[GGA-PBE] ZnIn2Te4 (space group Fd-3m) (remark: doubtful): average DOS within approximately ±0.4 eV of the Fermi level = 0.158 states/eV per atom